First-principles data

Formula & Space group & Case & Theory & Result & expt. \\
\hline
NbNi3Se5 & P2_1/m, #11 & - & r2SCAN+rVV10 & density 6.62 g/cm³; energy above competing phases 55 meV/atom; cohesive energy 4.42 eV/atom; states at Fermi level 0.23 per eV per atom & - \\
RhZrTe4 & P2/m & - & r2SCAN+rVV10 & density 7.26 g/cm³; energy above competing phases 139 meV/atom; cohesive energy 4.27 eV/atom; states at Fermi level 0.24 per eV per atom & - \\
Sr5GeAs2 & C2/c & - & DFT-r2SCAN & density 4.09 g/cm³; energy above competing phases 8 meV/atom; cohesive energy 3.40 eV/atom & - \\
NiGe4 & P3_121, #152 & - & DFT-r2SCAN & density 6.94 g/cm³; energy above competing phases 218 meV/atom; cohesive energy 3.92 eV/atom; states at Fermi level 0.36 per eV per atom & - \\
LiAg2VO4 & P2/c, #13 & - & DFT-r2SCAN & density 5.15 g/cm³; energy above competing phases 33 meV/atom; cohesive energy 4.58 eV/atom & - \\
Co3In3P4 & Cmc21 & - & r2SCAN+rVV10 & density 6.52 g/cm³; energy above competing phases 172 meV/atom; cohesive energy 3.93 eV/atom; states at Fermi level 0.45 per eV per atom & - \\
Mn3CrO2F4 & Ibca, #73 & - & r2SCAN+U & density 4.26 g/cm³ & - \\
BaZnSb2O5 & P-1, #2 & - & DFT-r2SCAN & density 5.47 g/cm³; energy above competing phases 15 meV/atom; cohesive energy 4.43 eV/atom & - \\
NbOF & P2/m, #10 & - & DFT-HSE06 & density 4.62 g/cm³ & - \\
Mn2VS4 & I4/mmm & - & r2SCAN+rVV10 & density 4.00 g/cm³; energy above competing phases 111 meV/atom; cohesive energy 4.44 eV/atom; states at Fermi level 0.25 per eV per atom & - \\
Co3AsO6 & R3, #146 & - & r2SCAN+U & density 6.00 g/cm³; energy above competing phases 36 meV/atom & - \\
Sr2RuNbO6 & I4122 & - & SCAN & density 6.16 g/cm³; states at Fermi level 0.13 per eV per atom & - \\
K2Nb4O11 & P-1, #2 & - & DFT-r2SCAN & density 4.88 g/cm³; energy above competing phases 31 meV/atom; cohesive energy 6.25 eV/atom & - \\
ZrIn2 & I4_1/amd, #141 & - & DFT-r2SCAN & density 8.02 g/cm³; energy above competing phases -13 meV/atom; cohesive energy 3.90 eV/atom; states at Fermi level 0.32 per eV per atom & - \\
BaY2TiO6 & Pnma, #62 & - & DFT-r2SCAN & density 4.98 g/cm³; energy above competing phases 51 meV/atom; cohesive energy 6.79 eV/atom & - \\
W4CrFePtCu & P4/nmm, #129 & - & DFT-r2SCAN & density 15.64 g/cm³; energy above competing phases 100 meV/atom; cohesive energy 6.22 eV/atom; states at Fermi level 0.43 per eV per atom & - \\
Cr4MnAl2 & I4/mmm, #139 & - & DFT-r2SCAN & density 5.58 g/cm³; energy above competing phases 64 meV/atom; cohesive energy 3.59 eV/atom; states at Fermi level 0.42 per eV per atom & - \\
Nd2O3 & I4/mmm, #139 & - & DFT-r2SCAN & density 6.89 g/cm³ & Nd2O3 (P-3m1): density 7.2 g/cm³ \\
Li2AlNF2 & P4/nmm, #129 & - & DFT-r2SCAN & density 3.18 g/cm³; cohesive energy 4.76 eV/atom & - \\
ZrO2 & C2/c, #15 & NSP calculation & DFT-r2SCAN & density 4.37 g/cm³; cohesive energy 7.32 eV/atom & ZrO2 (monoclinic, P21/c): cohesive energy 7.63 eV per atom (atomization enthalpy at 298 K, thermochemical cycle); ZrO2 (α, monoclinic, P21/c): density 5.68 g/cm³ (293 K) \\
Hg2ZnTe3 & Cc, #9 & - & r2SCAN+rVV10 & density 7.28 g/cm³; energy above competing phases 5 meV/atom; cohesive energy 2.06 eV/atom & - \\
ScGa2N3 & P3m1, #156 & NSP calculation & DFT-r2SCAN & density 6.22 g/cm³; cohesive energy 4.83 eV/atom & - \\
BiPtAlSe4 & C2/m, #12 & - & r2SCAN+rVV10 & density 7.21 g/cm³; energy above competing phases 76 meV/atom; cohesive energy 3.89 eV/atom & - \\
VO & P6_3/mmc, #194 & - & DFT-HSE06 & density 5.57 g/cm³ & VO (Fm-3m): density 5.76 g/cm³ (288 to 298 K) \\